Calculations on a Ga atom (in C6H19GaN3; bonded to 3 N, and to O of the surface) of reacted Ga(NMe2)3 (turned into C6H19GaN3 (with H from the slab, on O)) on α-cristobalite SiO2(101) with 4.9 single silanols per nm² (coverage 0.61 per nm²) with HSE06 ΔSCF on r²SCAN+rVV10 geometries (remark: not checked against measurements; other products may be lower) yield a core-level Ga 2p3/2 binding-energy shift (relative to Ga bonded to 3 N in gaseous Ga(NMe2)3) of 0.55 eV.
Calculations on the surface reaction RhCl(CO)₂_ads → Rh(CO)₂_ads + Cl_ads on single-crystal Rh(111) with rev-vdW-DF2 yield a rhodium-chlorine distance in the activated complex (bond being broken) of 3.29 angstrom, a ν‡ (magnitude of the imaginary frequency, fixed slab) of 77 cm-1, a q_ads(TS), net Bader charge of -0.58 e and a zero-point vibrational energy correction to the forward reaction barrier of -0.01 eV.
With ωB97M-V//r²SCAN+rVV10, we obtain for N₂/a-HfO₂ with 6.7 surface OH groups per nm² (undissociated, 0.84 molecules/nm²) (remark: not checked against measurements; one small patch, and a learned potential made the glass) an adsorption energy (negative if bound) of -0.31 eV.
With LAK on r²SCAN geometries, we obtain for a Zn atom (bonded to 4 O; 3.82 Å from the defect) at an O vacancy holding two H (charge 0; as two H on metals; the missing O was bonded to 1 In, 1 Ga and 2 Zn; nearest metals Ga at 1.9 Å, Zn at 2.2 Å, In at 2.4 Å, Zn at 2.5 Å and Ga at 3.5 Å) in a-InGaZnO₄ (cooling rate 3 K/ps) (remark: such values missed their lab check; a learned potential made the glass; the sign means little, as η is near 1) a QCC C_Q for Zn-67 of 32.4 MHz.